| Crystal | Space group | Case | Functional | Remark | Result |
|---|---|---|---|---|---|
| CsTlTiF6 | P3m1 | -2% uniaxial strain along [11-20] | GGA-PBEsol | doubtful | electron band mass 6.85 mₑ |
| AgLaNb2O7 | I-4m2 | - | GGA-PBEsol | - | E_f -2.57 eV/atom |
| ScI2 | Fm-3m | - | r²SCAN | - | E_f -1.03 eV/atom |
| Pb3SnHf2O9 | P4/mmm | - | GGA-PBEsol | - | crystal density 9.994 g/cm3; mean nearest-neighbor separation 2.210 Å; lattice parameter along the a axis 4.105 Å; c lattice constant 12.24 Å; ⟨d⟩ from the Hf site to its 6 NNs 2.051 Å |